First-principles data

Q: What does N12 give for a cadmium atom occupying an iron lattice site (CdFe) (next to 8 Fe) in Fe3Ge in Fm-3m, No. 225 (1/24 substitution) (remark: doubtful: it includes the strain energy of another functional's geometry)?
A: The substitution energy is 2.37 eV.

Task: estimate the LDA result for an indium atom occupying a nickel lattice site (InNi) in O1-NiO2 (1/9 substitution) (remark: doubtful: it includes the strain energy of another functional's geometry).
Answer: substitution energy 0.78 eV